bare RuAl(110), Ru atom (bonded to 6 C, and to 2 Al and 2 Ru of the surface) of intact adsorbed (2,4-dimethylpentadienyl)(ethylcyclopentadienyl)ruthenium, coverage 1.00 per nm²
functional: PBEsol ΔSCF on r²SCAN+rVV10 geometries
remark: its lab check passed, but had no case like this; partly dissociated, with a bond stretched by over 18%; less sure for a transition metal in a compound
Ru 3d5/2 CLS relative to the substrate component: 0.85 eV